MACE-MPA-0 (machine-learned potential) gives Pt (Fm-3m) a compression modulus of 250 GPa. Experiment gives Pt (Fm-3m) a bulk modulus of 278.3 GPa (fcc). DFT (PBEsol) gives Hf2TiN3 (P-3m1) a compression modulus of 285 GPa. PET-OMAD-S (machine-learned potential) predicts that As1 B2 N1 (P-4m2) has a compression modulus of 196 GPa. DFT (PBEsol) predicts that Cd1 Mg1 S1 Se1 (R3m) has a compression modulus of 54 GPa. PET-OMAD-S (machine-learned potential) gives MgGeO2 (R-3m) a compression modulus of 136 GPa. DFT (PBEsol) gives rock salt HfC (Fm-3m) (at 4 GPa) a compression modulus of 271 GPa. Experiment gives HfC (Fm-3m) at ambient pressure a bulk modulus of 241 GPa (298 K). DFT (PBE) gives NaCl-type KBr (at 6 GPa) a compression modulus of 39 GPa. When KBr (Fm-3m) at ambient pressure is measured, the bulk modulus is 14.8 GPa. PET-MAD-S 1.6 (machine-learned potential) gives AuCu2In (P-3m1) a compression modulus of 104 GPa.